Computed values

Within LDA, an ultrathin sheet of HfSSe is found to have an ionization potential of 5.90 eV.